First-principles data

Calculations on MgRhZn (Amm2) with PBEsol yield a density of states within about 0.2 eV of the Fermi energy of 0.256 states/eV per atom, a VRH shear modulus G of 57.81 GPa, a Young's modulus (Voigt–Reuss–Hill average) of 149.8 GPa, a νH of 0.296, a polycrystalline longitudinal sound velocity of 5.196 km s⁻¹ and a transverse acoustic velocity vT in polycrystalline form of 2.798 km s⁻¹.